Calculated properties

With RPBE on r2SCAN geometries, we obtain for Fe on the Al site (Fe_Al) in CuAl2 [I4/mcm, tetragonal] (remark: not checked against measurements) a solution energy (against bulk Fe and bulk Al) of 0.82 eV.
With optB88-vdW//rev-vdW-DF2, we obtain for the reaction HCN* → CH* + N* on Si-terminated NiSi2(111) (remark: the same calculation in rev-vdW-DF2 missed its lab check; only an estimate, as no saddle converged) an activation barrier from the adsorbed reactant of 2.09 eV and an energy of the transition state relative to the gas-phase reactant of 1.23 eV.
Calculations on a bilayer of WSSe (S-W-Se from the bottom) sliding from AbA BaB to AbA CbC stacking (sites lettered from the bottom, anions in capitals) with rev-vdW-DF2 (remark: not checked against measurements; sensitive to the choice of valence shells) yield an interlayer binding energy (in AbA BaB stacking) of 22.88 meV/Å², a sliding barrier (out of AbA BaB stacking) of 26.59 meV per unit cell, a sliding barrier per area (out of AbA BaB stacking) of 2.936 meV/Å², a sliding barrier (out of AbA CbC stacking) of 4.02 meV per unit cell and a peak interlayer shear stress (out of AbA BaB stacking) of 622 MPa.
With PBE0-D3(BJ) on r2SCAN+rVV10 geometries, we obtain for the reaction B-N + H2 → B-H + H-N of one molecule with one B-N bond in amorphous sp² network of BN (at one 1.51 Å bond picked for a low transition state and for a low product, with the attacked B bonded to 3 N, and the leaving N to 3 B at angles of 105° and 135° to the bond) (remark: the glass is a bond-switching model) a calculated gap of the cell at Γ (before the molecule comes) of 4.25 eV, a calculated gap of the cell at Γ (with the molecule beside it, before it reacts) of 4.23 eV and a calculated gap of the cell at Γ (in the product) of 4.38 eV.